Computed values

| crystal | symmetry | functional | remark | ΔE<sub>mix</sub> vs. Fm-3m LiCl and Fm-3m NaCl [meV/atom] |
|---|---|---|---|---|
| NaLiCl2 | P4/mmm | revPBE | doubtful: it includes the strain energy of another functional's geometry | 35.76 |